formula & space group & case & functional & remark & result \\
\hline
RhRu2 & P-3m1 & (0001) surface, 13.2 Å film & LDA & - & surface energy per unit area 3.55 J/m2 \\
HfSnSe4 & P-3m1 & Te substituting for Se (next to 3 Hf), 1 in 16 & LDA & doubtful: it includes the strain energy of another functional's geometry & substitution energy 0.80 eV \\